Computed values

| Crystal | Space group | Case | Functional | Remark | Result | experimental value |
|---|---|---|---|---|---|---|
| TaP | P-6m2, #187 | same cell size and shape as MoP | PBEsol | - | DOS at the Fermi level 0.148 states/eV per atom | - |
| Ag2CaNI | P4/mmm, #123 | same cell size and shape as Na2CaNI | optB86b-vdW | - | DOS at the Fermi level 0.070 states/eV per atom | - |
| HfCl3 | P-31m | - | rev-vdW-DF2 | - | DOS at the Fermi level 0.745 states/eV per atom | - |
| TiNi | P4/nmm | +1% biaxial strain in the (001) plane | optB86b-vdW | - | DOS at the Fermi level 1.206 states/eV per atom; avg. Fermi velocity v_F 2.059 10⁵ m/s; strain energy 1.772 meV atom⁻¹; average in-plane normal stress (+ tensile, − compressive) 2.087 GPa | - |
| CsK4 | C2/m | - | LDA | doubtful | DOS at the Fermi level 0.777 states/eV per atom | - |
| La2LuFeO6 | P4/mmm | at 5 GPa | rVV10 | - | DOS at the Fermi level 0.482 states/eV per atom; spin polarization ratio near the Fermi energy -82.06 %; maximum spin magnetic moment on a single atom 2.029 Bohr magnetons | - |
| Ni2AgSn | Fm-3m, #225 | biaxially strained by +1.6% in the (111) plane | optB88-vdW | - | DOS at the Fermi level 0.591 states/eV per atom; avg. Fermi velocity v_F 6.068 10⁵ m/s | - |
| Cs2AuSbI6 | P4/mmm, #123 | - | r²SCAN | doubtful | DOS at the Fermi level 0.165 states/eV per atom | - |
| La2FeAlO6 | P4/mmm, #123 | - | PBE | - | DOS at the Fermi level 0.227 states/eV per atom; spin polarization ratio near the Fermi energy -55.02 %; maximum spin magnetic moment on a single atom 2.139 Bohr magnetons | - |
| HfSeTe | P3m1, #156 | at 2 gigapascals | PBE+rVV10L | - | DOS at the Fermi level 0.245 states/eV per atom; avg. Fermi velocity v_F 4.147 10⁵ m/s | - |
| LiVSe2 | R-3m, #166 | - | PBEsol | - | DOS at the Fermi level 1.482 states/eV per atom; avg. Fermi velocity v_F 0.856 10⁵ m/s; spin polarization ratio near the Fermi energy 100 %; maximum spin magnetic moment on a single atom 1.841 Bohr magnetons | - |
| Sn2CGe | P-4m2, #115 | - | PBE | - | DOS at the Fermi level 0.132 states/eV per atom | - |
| Al2PBi | R-3m | - | PBEsol | - | DOS at the Fermi level 0.407 states/eV per atom; avg. Fermi velocity v_F 9.905 10⁵ m/s | - |
| Cs2ZrF4Br2 | P4/mmm | +2% uniaxial strain along [001] | SCAN | doubtful | DOS at the Fermi level 0.424 states/eV per atom | - |
| L12 FeNi3 | - | uniaxially strained by +1% along [001] | WC | - | DOS at the Fermi level 0.759 states/eV per atom; spin polarization ratio near the Fermi energy -60.67 %; maximum spin magnetic moment on a single atom 2.845 Bohr magnetons | unstrained FeNi3 (Cu3Au type (L1_2), Pm-3m): ordered moment 2.97 μB (for Fe, 298 K, neutron diffraction and magnetization) |
| Sn2Si3Ge4C | P3m1 | at 2 GPa | PBEsol | doubtful: the k-mesh, or the interpolation on it, may be too coarse | DOS at the Fermi level 0.258 states/eV per atom | - |
| AlW3 | Fm-3m, #225 | - | PBEsol | - | DOS at the Fermi level 0.841 states/eV per atom | - |
| InAlSbAs | R3m, #160 | - | revPBE | - | DOS at the Fermi level 0.026 states/eV per atom | - |
| PdNiSn2 | Pmn21, #31 | same cell size and shape as PdNiGe2 | LDA | - | DOS at the Fermi level 0.238 states/eV per atom | - |
| InBNSb | P3m1, #156 | biaxially strained by -0.75% in the (11-20) plane | r²SCAN | - | DOS at the Fermi level 0.120 states/eV per atom | - |
| PbSiGe2 | P3m1, #156 | at 6 gigapascals | PBE | - | DOS at the Fermi level 0.211 states/eV per atom; avg. Fermi velocity v_F 4.572 10⁵ m/s | - |
| HfSiTe | P4/nmm, #129 | - | PBE+D3(BJ) | doubtful | DOS at the Fermi level 0.102 states/eV per atom | - |
| LiAuSb | F-43m | +3% uniaxial strain along [110] | LDA | - | DOS at the Fermi level 0.400 states/eV per atom; avg. Fermi velocity v_F 8.207 10⁵ m/s; strain energy 1.974 meV atom⁻¹; uniaxial stress (tension positive) 1.167 GPa | - |
| MnPdAgIn | F-43m, #216 | - | PBEsol | - | DOS at the Fermi level 0.477 states/eV per atom; avg. Fermi velocity v_F 6.570 10⁵ m/s; spin polarization ratio near the Fermi energy -31.23 %; maximum spin magnetic moment on a single atom 3.863 Bohr magnetons | - |